At the r2SCAN+rVV10 level, LaYO3(100) on top of WC(10-10) (remark: this method missed its lab check) shows a static permittivity of the film's bulk crystal along the normal of 27.6 and an electronic permittivity of the film's bulk crystal along the normal of 4.32.
At the r2SCAN+rVV10 level, hexagonal Si3N4(10-10) on top of Al(110), which rearranged (remark: this method missed its lab check) shows a static permittivity of the film's bulk crystal along the normal of 7.77 and an electronic permittivity of the film's bulk crystal along the normal of 4.01.
According to r2SCAN+rVV10, TiO2(112) (I41/amd) on top of Pt(100) (remark: this method missed its lab check) has a static permittivity of the film's bulk crystal along the normal of 50.9 and an electronic permittivity of the film's bulk crystal along the normal of 6.07.
According to r2SCAN+rVV10, CaF2(111) on top of ML GaSe (remark: this method missed its lab check) has a static permittivity of the film's bulk crystal along the normal of 7.05 and an electronic permittivity of the film's bulk crystal along the normal of 2.20.
At the r2SCAN+rVV10 level, SrHfO3(010) on top of SrRuO3(010) (remark: this method missed its lab check) shows a static permittivity of the film's bulk crystal along the normal of 29.0 and an electronic permittivity of the film's bulk crystal along the normal of 4.09.
At the r2SCAN+rVV10 level, I41/amd ZrSiO4(110) on Im-3m Mo(110) (remark: this method missed its lab check) shows a static permittivity of the film's bulk crystal along the normal of 12.5 and an electronic permittivity of the film's bulk crystal along the normal of 3.83.
According to r2SCAN+rVV10, YScO3(110) on top of MoN(11-20) (remark: this method missed its lab check) has a static permittivity of the film's bulk crystal along the normal of 24.8 and an electronic permittivity of the film's bulk crystal along the normal of 4.36.
At the r2SCAN+rVV10 level, zinc-blende BN(110) on top of RuAl(110) (remark: this method missed its lab check) shows a static permittivity of the film's bulk crystal along the normal of 6.94 and an electronic permittivity of the film's bulk crystal along the normal of 4.47.
According to r2SCAN+rVV10, P41212 TeO2(101) on Im-3m Nb(100) (remark: this method missed its lab check) has a static permittivity of the film's bulk crystal along the normal of 21.9 and an electronic permittivity of the film's bulk crystal along the normal of 5.22.
At the r2SCAN+rVV10 level, t-HfO2(001) on top of SrRuO3(101) (remark: this method missed its lab check) shows a static permittivity of the film's bulk crystal along the normal of 16.9 and an electronic permittivity of the film's bulk crystal along the normal of 4.48.
At the r2SCAN+rVV10 level, MgAl2O4(110) on top of body-centered cubic W(110) (remark: this method missed its lab check) shows a static permittivity of the film's bulk crystal along the normal of 7.88 and an electronic permittivity of the film's bulk crystal along the normal of 2.94.
At the r2SCAN+rVV10 level, rhombohedral Ga2O3(0001) on top of ML MoSe2 (remark: this method missed its lab check) shows a static permittivity of the film's bulk crystal along the normal of 17.9 and an electronic permittivity of the film's bulk crystal along the normal of 3.95.